{"compound": "clean Si(100)-p(2×2) surface with asymmetric dimers", "system": "Cl atom (bonded to Si, and to Si of the surface) of intact adsorbed SiMe3Cl, coverage 0.85 × 10¹⁴ cm⁻²", "method": "r²SCAN ΔSCF on r²SCAN+rVV10 geometries", "remark": "not checked against measurements; at best metastable, as a reacted form is lower", "core-level Cl 2p3/2 binding-energy shift (relative to Cl bonded to Si in gaseous SiMe3Cl) [eV]": 0.18, "initial-state part of the Cl 2p3/2 shift (relative to Cl bonded to Si in gaseous SiMe3Cl) [eV]": 2.44, "final-state (screening) part of the Cl 2p3/2 shift (relative to Cl bonded to Si in gaseous SiMe3Cl) [eV]": -2.26}